{"compound": "Cu6 Li7 O12", "space_group": "P-1", "method": "r²SCAN", "bare plasma frequency ωpl [eV]": 0.76, "RMS Fermi velocity [×10⁵ m/s]": 1.19, "ρ0 × λ [×10⁻¹⁶ Ω m²]": 115, "minimum plasma frequency [eV]": 0.17, "maximum Drude plasma frequency [eV]": 0.97, "resistivity × MFP along the best axis [×10⁻¹⁶ Ω m²]": 73.3}
{"compound": "Cu1 Se4 Ti2", "space_group": "C2/m", "method": "r²SCAN", "bare plasma frequency ωpl [eV]": 2.10, "RMS Fermi velocity [×10⁵ m/s]": 2.48, "ρ0 × λ [×10⁻¹⁶ Ω m²]": 29.9, "minimum plasma frequency [eV]": 0.71, "maximum Drude plasma frequency [eV]": 2.70, "resistivity × MFP along the best axis [×10⁻¹⁶ Ω m²]": 18.7}
{"compound": "Cu3 Rh2 Sr1", "space_group": "Cmcm", "method": "r²SCAN", "bare plasma frequency ωpl [eV]": 3.02, "RMS Fermi velocity [×10⁵ m/s]": 3.55, "ρ0 × λ [×10⁻¹⁶ Ω m²]": 21.8, "minimum plasma frequency [eV]": 1.17, "maximum Drude plasma frequency [eV]": 4.44, "resistivity × MFP along the best axis [×10⁻¹⁶ Ω m²]": 11.3}
{"compound": "Au2 Ba8 Ni1 Pd1", "space_group": "P2/m", "method": "r²SCAN", "bare plasma frequency ωpl [eV]": 2.01, "RMS Fermi velocity [×10⁵ m/s]": 3.63, "ρ0 × λ [×10⁻¹⁶ Ω m²]": 45.5, "minimum plasma frequency [eV]": 1.96, "maximum Drude plasma frequency [eV]": 2.08, "resistivity × MFP along the best axis [×10⁻¹⁶ Ω m²]": 42.9}
{"compound": "Mo1 Ru5 Sc4", "space_group": "P4/mmm", "method": "r²SCAN", "bare plasma frequency ωpl [eV]": 4.87, "RMS Fermi velocity [×10⁵ m/s]": 5.06, "ρ0 × λ [×10⁻¹⁶ Ω m²]": 12.0, "minimum plasma frequency [eV]": 2.49, "maximum Drude plasma frequency [eV]": 5.70, "resistivity × MFP along the best axis [×10⁻¹⁶ Ω m²]": 9.05}
{"compound": "In1 Mg2 Pt3", "space_group": "Cmmm", "method": "r²SCAN", "bare plasma frequency ωpl [eV]": 6.41, "RMS Fermi velocity [×10⁵ m/s]": 11.5, "ρ0 × λ [×10⁻¹⁶ Ω m²]": 14.3, "minimum plasma frequency [eV]": 4.94, "maximum Drude plasma frequency [eV]": 8.16, "resistivity × MFP along the best axis [×10⁻¹⁶ Ω m²]": 8.89}
{"compound": "Ca5 P6 Pd6", "space_group": "Pmma", "method": "r²SCAN", "bare plasma frequency ωpl [eV]": 3.16, "RMS Fermi velocity [×10⁵ m/s]": 4.80, "ρ0 × λ [×10⁻¹⁶ Ω m²]": 26.3, "minimum plasma frequency [eV]": 1.84, "maximum Drude plasma frequency [eV]": 4.32, "resistivity × MFP along the best axis [×10⁻¹⁶ Ω m²]": 14.6}
{"compound": "Mn2 Pt3 Sr1", "space_group": "P6/mmm", "method": "r²SCAN", "bare plasma frequency ωpl [eV]": 3.68, "RMS Fermi velocity [×10⁵ m/s]": 4.19, "ρ0 × λ [×10⁻¹⁶ Ω m²]": 16.6, "minimum plasma frequency [eV]": 3.50, "maximum Drude plasma frequency [eV]": 4.01, "resistivity × MFP along the best axis [×10⁻¹⁶ Ω m²]": 14.7}